DFT results

Within r2SCAN + Boltzmann transport with a constant relaxation time, vulcanite copper(II) telluride [#59] (r2SCAN-relaxed structure, a < b < c) (remark: this method missed its lab check on Hall coefficients for a constant mean free path; without dispersion, so weakly bound layers or chains may lie too far apart; the lattice has imaginary phonons at 295 K in one or more functionals; so anisotropic that a polycrystal's value can lie far from the mean; numerically unsure, as it hardly conducts in one direction) is found to have an ordinary weak-field Hall coefficient at 295 K (negative if electron-like) (field along a) of -3.90 ×10⁻¹⁰ m³/C, an ordinary weak-field Hall coefficient at 295 K (negative if electron-like) (field along b) of -4.31 ×10⁻¹⁰ m³/C, an ordinary weak-field Hall coefficient at 295 K (negative if electron-like) (field along c) of 1.20 ×10⁻¹⁰ m³/C and an ordinary weak-field Hall coefficient at 295 K (negative if electron-like) (averaged over directions) of -2.34 ×10⁻¹⁰ m³/C.